First-principles data

Compound, Space group, Case, Theory, Remark, Result
Ni2RhSc3SiGe2, "Amm2, orthorhombic", -, PBEsol, -, volume 15.1 Å³ per atom
SnHf2S6, -, "V_S^0 in a sheet, 36-atom host supercell", HISS, doubtful, electron affinity 5.28 eV
Y2Hf2N3, C2/m, "(010) surface, 6.7 Å film", PBEsol, -, calculated band gap 0.00 eV
NbSn2PtS8, P2/m, "sheet, 1 layer", r2SCAN+D3(BJ)+SOC, -, energy of formation -0.59 eV per atom
perovskite HfBaS3(001), -, slab thickness = 10.4 Å, PBEsol, "doubtful: the cells may differ in a second way, such as a distortion that only some of them made, so their differences needn't come from the stated change", calculated band gap 1.15 eV
Au6RuHf2(001), "C2/m, monoclinic", slab thickness = 12.4 Å, HSE06, -, work function 4.50 eV
Fe4Mo(101), "I4/mmm, tetragonal", slab thickness = 8.4 Å, TASK, doubtful, work function 3.56 eV
V12AuSi3, Pmmm, "Ta substituting for V (site 4 of 5), 1 in 24", HSE06, doubtful: it includes the strain energy of another functional's geometry, substitution energy 0.38 eV
Al2SiO5, "Cmcm, orthorhombic", -, mBJ, -, mean electron mass 0.45 electron masses
NiMn3(0001), "P6_3/mmc, hexagonal", slab thickness = 7.8 Å, r2SCAN, -, calculated band gap 0.00 eV
In2ZnPd2(100), "P4/mbm, tetragonal", slab thickness = 6.9 Å, PBEsol, doubtful, density of states within about 0.2 eV of the Fermi level 0.482 states/eV per atom
NiZrSi, "I4/mmm, tetragonal", -, rMS-RPBEl, -, volume 15.1 Å³ per atom
Zn5VHf6, "Cmmm, orthorhombic", -, PBEsol, -, volume 17.4 Å³ per atom
Sn2RuLa5(010), "Pbam, orthorhombic", slab thickness = 18.7 Å, PBEsol, -, work function 2.92 eV
Th2N2S(11-20), "P-3m1, trigonal", slab thickness = 8.0 Å, PBEsol, -, surface energy 1.32 J/m²
ZnRh2Sr3, "R-3c, rhombohedral", -, PBEsol, -, density of states within about 0.4 eV of the Fermi level 0.452 states/eV per atom
delta-MoN, "P6_3mc, hexagonal", "Mn_Mo (site 1 of 2), on 1 of 16 sublattice sites", HSE06, -, density of states within about 0.4 eV of the Fermi level 0.277 states/eV per atom
Pt3Mo(110), "Pmmm, orthorhombic", slab thickness = 9.0 Å, MACE-MPA-0 (machine-learned potential), -, surface energy 1.82 J/m²
SrCaGe, F-43m, "(110) surface, 10.4 Å film", PBEsol, -, surface energy 0.65 J/m²
PtSn3S6Te2, "Cm, monoclinic", "V_Te^0 (next to 1 Pt and 2 Sn), 24-atom host supercell", PBEsol, -, calculated gap between filled and empty levels 0.000 eV
Sr3SeTe2, "Immm, orthorhombic", -, SevenNet-0 (machine-learned potential), -, energy of formation -1.85 eV per atom
V2Ti3N4(110), "C2/m, monoclinic", slab thickness = 11.1 Å, HSE06, -, density of states within about 0.2 eV of the Fermi level 0.193 states/eV per atom
SnMnS4, "P2/m, monoclinic", "sheet, 1L", rVV10+SOC, -, electron affinity 6.37 eV
LiRuO3, Pnma, "(001) surface, 10.0 Å film", HISS, doubtful, calculated smallest direct gap 0.997 eV